Calculated properties

crystal & space group & case & functional & ΔE_f [eV/atom] \\
\hline
Sc3SbTe3 & P21/m & - & r²SCAN & -1.32 \\
Li₂EuTe₂ & I4/mmm, #139 & - & GGA-PBE & -1.19 \\
LiSn2P2 & R-3m & - & r²SCAN & -0.27 \\
LuAuCd & P6̄2m, #189 & - & r²SCAN & -0.67 \\
C₅H₃NCl₄ & Cm, #8 & - & r2SCAN+D4 & -0.07 \\
Rb₂TlLuBr₆ & Fm3̄m, #225 & - & r2SCAN+rVV10 & -1.78 \\
Zr₅B₄Cl & P3̄m1, #164 & - & GGA-PBE & -0.85 \\
Cs₂SrPbI₆ & P4/mmm, #123 & - & HSEsol & -1.43 \\
TaO₂Br & Cmcm, #63 & - & r²SCAN & -2.51 \\
KCoPt₃O₈ & Cm, #8 & spin-restricted & r²SCAN & -0.95 \\
DyPtCuGe₂ & I4̄m2, #119 & - & GGA-PBE & -0.67 \\
BSF & Amm2 & - & rev-vdW-DF2 & -1.46 \\